{"formula": "cubic CoN", "sg": "F-43m", "case": "P = 12 GPa", "xc": "DFT-HSE06", "volume [Å³ per atom]": 8.9}
{"formula": "tetragonal TiNbCN", "sg": "P4mm", "xc": "DFT-PBEsol", "volume [Å³ per atom]": 10.2}